Calculated properties

- N on O's site near the interface of amorphous HfO2 on amorphous InGaZn4O7, 6.5 Å into the amorphous InGaZn4O7 from interface 2, at a site bonded to 1 Ga + 1 In + 2 Zn: TASK (remark: one site in one model; the glass itself may hold the carrier; includes a wider rearrangement of the stack; not converged with the cell's size; an unsure charge correction; the same calculation in HSE06 missed its lab check) Fermi level above the amorphous InGaZn₄O₇ VBM at which charge states +5 and -1 have equal formation energy 0.95 eV